DFT results

BEEF-vdW on rescaled rev-vdW-DF2 geometries predicts that Al/Co-terminated CoAl(110) with F in a subsurface interstitial position (the most weakly bound atom of an adsorbed layer of 4.4 F atoms/nm² (3 per cell), with the others left on the surface, most stable site 2.15 to 4.3 Å deep) (remark: the same calculation in rev-vdW-DF2 missed its lab check on pure metals; metastable, as a structure with a displaced host atom lies over 1 eV lower) has an energy relative to the F adatom of 4.63 eV.
rev-vdW-DF2 gives subsurface interstitial F under the Si/Ti-terminated C54-TiSi2(131) surface (axes a < b < c, the most weakly bound atom of an adsorbed layer of 9.5 F atoms/nm² (7 per cell), with the others left on the surface, most stable site 2.15 to 4.3 Å deep) (remark: this method missed its lab check on pure metals; metastable, as a structure with a displaced host atom lies lower; reference state: metastable, as a structure with a displaced host atom lies lower) an energy relative to the F adatom of 3.21 eV.